DFT results

With transition-state theory on rev-vdW-DF2 with r²SCAN+rVV10's prefactor, we obtain for one Co atom adsorbed on the (0001) face of Ru whose fcc hollows are saturated with H (remark: the same calculation in r2SCAN+rVV10 missed its lab check on barriers) an adatom hop rate per path along the easy diffusion direction at 25 °C of 1.4e+06 s⁻¹, an adatom hop rate per path along the easy diffusion direction at 100 °C of 2.7e+07 s⁻¹, an adatom hop rate per path along the easy diffusion direction at 250 °C of 8.1e+08 s⁻¹ and an adatom hop rate per path along the easy diffusion direction at 400 °C of 5.4e+09 s⁻¹. Calculations on a single Cu adatom on Cu(100) with 25% of the surface-layer atoms replaced by Sn with transition-state theory on r²SCAN+rVV10 (remark: not checked against measurements; the adatom is partly embedded, or the surface buckles under it; the added element's arrangement is assumed) yield an adatom hop rate per path along the easy diffusion direction at 25 °C of 2000 s⁻¹, an adatom hop rate per path along the easy diffusion direction at 100 °C of 160000 s⁻¹, an adatom hop rate per path along the easy diffusion direction at 250 °C of 2.4e+07 s⁻¹ and an adatom hop rate per path along the easy diffusion direction at 400 °C of 3.9e+08 s⁻¹. With transition-state theory on RPBE with r²SCAN+rVV10's prefactor, we obtain for Cu/Ag(2 ML)/W(110) (single adatom, pseudomorphic film) (remark: not checked against measurements; the added element's arrangement is assumed) an adatom hop rate per path along the easy diffusion direction at 25 °C of 2.2e+09 s⁻¹, an adatom hop rate per path along the easy diffusion direction at 100 °C of 9.3e+09 s⁻¹, an adatom hop rate per path along the easy diffusion direction at 250 °C of 4.9e+10 s⁻¹ and an adatom hop rate per path along the easy diffusion direction at 400 °C of 1.2e+11 s⁻¹. Calculations on a single Mo adatom on Ta(110) with Al in a quarter of its top layer with transition-state theory on r²SCAN+rVV10 (remark: not checked against measurements; the added element's arrangement is assumed) yield an adatom hop rate per path along the easy diffusion direction at 25 °C of 1.2e-09 s⁻¹, an adatom hop rate per path along the easy diffusion direction at 100 °C of 2.8e-05 s⁻¹, an adatom hop rate per path along the easy diffusion direction at 250 °C of 2.7 s⁻¹ and an adatom hop rate per path along the easy diffusion direction at 400 °C of 1600 s⁻¹.